Computed values

LAK on r²SCAN geometries predicts that 3C-SiC:Mn (F-43m, [Mn] = 1.5×10²¹ cm⁻³, 3.12% of C sites) (periodic charge-neutral dopants, lattice of the undoped crystal from r2SCAN, site point group m, no spin-orbit coupling) (remark: not checked against measurements; another form is close in energy, and other methods may prefer it; the valence band edge is ill-defined) has a computed mean energy of the third-lowest minority-spin Mn d level in the gap (above the valence band edge) of 1.62 eV, a computed bottom of the third-lowest minority-spin Mn d level in the gap (above the valence band edge) of 1.53 eV, a computed top of the third-lowest minority-spin Mn d level in the gap (above the valence band edge) of 1.74 eV, a filling of the third-lowest minority-spin Mn d level in the gap of 100 % and a share on Mn of the third-lowest minority-spin Mn d level in the gap of 66 %.